crystal  space group  system  functional  result
B2 cobalt aluminide  Pm3̄m  Pb-for-Al substitution, sublattice concentration 1/16  r2SCAN+SOC  density of states within about 0.4 eV of the Fermi level 0.555 states/eV per atom
NbW4  C2/m  (100) surface, 13.0 Å film  DFT-r2SCAN  mean distance to the nearest neighbour 2.662 Å; distance between the film's outermost nuclei 11.42 Å; shortest distance between two atoms 2.583 Å
Zr4TiZn  P4/mmm  -  PBEsol+DMFT  largest lasting moment of a d shell in the paramagnet 0.246 μB; largest instantaneous moment of a d shell 1.666 μB; mass enhancement of the quasiparticles 1.059
hexagonal SrCd₆Zn₃Ag  P6̄m2  -  PET-OMat-S (machine-learned potential)  bulk modulus 48 GPa